| Crystal | Symmetry | System | Theory | Result |
|---|---|---|---|---|
| InGaZnO4 | P2/m | Al on Ga's site next to interstitial O, Ga and Zn ordered in rows, charge +1, spin 1/2, about Cs symmetry, nucleus: In with 6 O at 2.13 to 2.36 Å, 2.36 Å from the atom with the most spin | DFT-HSE06 | e²Qq/h of ¹¹⁵In 214 MHz; quadrupolar asymmetry parameter ηQ 0.35; spin density integrated over the atom's Voronoi cell -0.001 electrons; s-orbital spin population in the atom's PAW sphere -0.001 electrons; p-projected spin magnetization within the atom's PAW sphere -0.002 electrons |
| bixbyite In2O3 | Ia-3 | (v_In + Mg_In) complex, charge 0, spin 1, on the In site with 6 O at a mean 2.18 Å and the In site with 6 O at a mean 2.19 Å, about C1 symmetry, nucleus: In with 5 O at 2.09 to 2.16 Å, 3.71 Å from the atom with the most spin | r2SCAN on HSE06 geometries | e²Qq/h of ¹¹⁵In 242 MHz; spin density integrated over the atom's Voronoi cell 0.002 electrons |